{"compound": "MnFeSi₂", "space_group": "#123", "method": "PET-OMat-S (machine-learned potential)", "formation enthalpy [eV/atom]": -0.4}
{"compound": "Pb2SnHgTe4", "space_group": "Cmmm", "method": "r2SCAN", "cell length a [Å]": 8.991, "unit-cell parameter b [Å]": 12.92, "unit-cell parameter c [Å]": 4.504, "density [g cm⁻³]": 7.899, "mean nearest-neighbour distance [Å]": 3.173}
{"compound": "Sr₂NiTeO₆", "space_group": "#71", "system": "↑↑↓", "method": "BEEF-vdW", "magnetization M [μB/atom]": 0.1}
{"compound": "Li₂TeCl₆", "space_group": "#162", "method": "HSE06+D3", "cell length a [Å]": 6.415, "unit-cell parameter c [Å]": 6.060, "density [g cm⁻³]": 2.724, "mean nearest-neighbour distance [Å]": 2.545, "distance from lithium to the closest atom in its first coordination shell [Å]": 2.569, "maximum first-shell Li–neighbour separation r_max [Å]": 2.569}
{"compound": "Ba2SrIrO6", "space_group": "Fm-3m", "method": "r2SCAN", "formation enthalpy [eV/atom]": -2.3}
{"compound": "BaAl₄O₇", "space_group": "#15", "system": "under uniaxial strain of +2.4% in the [001] direction", "method": "mBJ", "theoretical band gap [eV]": 6.1}
{"compound": "lithium iodate (LiIO₃)", "space_group": "#173", "system": "under uniaxial strain of +1% in the [0001] direction", "method": "PBEsol", "cell length a [Å]": 5.399, "unit-cell parameter c [Å]": 5.113, "density [g cm⁻³]": 4.679, "mean nearest-neighbour distance [Å]": 1.881, "distance from iodine to the closest atom in its first coordination shell [Å]": 1.833, "maximum first-shell I–neighbour separation r_max [Å]": 1.833, "experiment": "unstrained LiIO3 (P63): density = 4.49 g/cm³; unstrained LiIO3 (α, P63): a = 5.481, c = 5.171 Å (single crystal)"}
{"compound": "ordered Hf₀.₅Ti₀.₅NiSi", "space_group": "#38", "system": "biaxial ε_∥ = +1.5%, (001) plane", "method": "SevenNet-l3i5 (machine-learned potential)", "remark": "doubtful: it relaxed to a cell whose proportions differ from the given one's by over 8%", "E_strained − E_unstrained [meV per atom]": 3.575, "avg. in-plane stress (+ = tension) [GPa]": 2.602}
{"compound": "C12H12N2Te2", "space_group": "P-1", "method": "LDA", "CBM effective mass [m0]": 1.14}
{"compound": "Hf₂FeIr₂NiAl₂", "space_group": "#115", "method": "r2SCAN", "magnetization M [μB/atom]": 0.0}
{"compound": "LaPd₅", "space_group": "#216", "system": "keeping the LaCu₅ lattice", "method": "SevenNet-0 (machine-learned potential)", "compression modulus [GPa]": 263}
{"compound": "LiLaNiSi", "space_group": "#216", "method": "PBEsol+DMFT", "maximum PM-phase persistent d-shell moment [μ_B]": 0.017, "maximum short-time (τ = 0) d-shell moment [μ_B]": 1.012}
{"compound": "Al₅Zn", "space_group": "#51", "method": "HSE06", "remark": "doubtful: it includes the strain energy of another functional's geometry", "formation enthalpy [eV/atom]": 0.1}
{"compound": "BaRhPb3", "space_group": "I4mm", "method": "r2SCAN", "electronic density of states near the Fermi level (within about 0.2 eV) [states/eV per atom]": 0.458, "G_H [GPa]": 22.26, "Hill-averaged Young's modulus [GPa]": 59.01, "second-order elastic constant C11 [GPa]": 94.24, "second-order elastic constant C12 [GPa]": 31.92, "second-order elastic constant C13 [GPa]": 42.54}
{"compound": "CS2", "space_group": "Pa-3", "system": "-1.6% biaxial strain in the (001) plane", "method": "HSE06+D3", "theoretical minimum direct energy gap [eV]": 4.420, "E_strained − E_unstrained [meV per atom]": 0.414, "avg. in-plane stress (+ = tension) [GPa]": 0.004}
{"compound": "B7N3P3As", "space_group": "Imm2", "system": "+0.8% uniaxial strain along [001]", "method": "BEEF-vdW", "theoretical minimum direct energy gap [eV]": 0.538}